Simulation summary

Hydrogen trapped by the molybdenum vacancy in Mo₂C (Pbcn, #60) (H adjacent to 3 Mo and 1 C) was studied in DFT (r2SCAN), where its nearest H–Mo separation equals 1.79 Å, its nearest H–C separation equals 2.12 Å and its H offset from the closest perfect-lattice Mo position (a vacancy) equals 1.46 Å. Within rev-vdW-DF2, adsorption structure of N₂ on unterminated cubic TaN(100), distorted (adsorbed without dissociation, 0.65/nm²) (remark: the thin slab distorts; the surface is metastable, as it has a lower form) is found to have a shortest bond from adsorbate N to surface Ta of 2.03 Å. Within DFT (PBEsol), the band of the symmetric C-H stretch of CH3 bonded to Si (one mode per cell) at the reacting site after the step SiH3CH3(g) → SiH2CH3* + H* (at two bonded surface atoms (bare Ge and bare Ge)) on Ge(110) with adsorbed H covering the rest of the surface (1.4 nm² per periodic cell) (remark: the product may have lower forms) is found to have a harmonic vibrational frequency of 2954 cm⁻¹. a Cu adatom on Co(0001) was studied in transition-state theory on r2SCAN+rVV10 with RPBE's prefactor (remark: this method missed its lab check on barriers; only a scale, as the barrier is under 3 kT), where its site-to-site jump frequency per path along the easiest direction at 25 °C equals 1.4e+11 s⁻¹, its site-to-site jump frequency per path along the easiest direction at 100 °C equals 2.2e+11 s⁻¹, its site-to-site jump frequency per path along the easiest direction at 250 °C equals 4e+11 s⁻¹ and its site-to-site jump frequency per path along the easiest direction at 400 °C equals 5.5e+11 s⁻¹.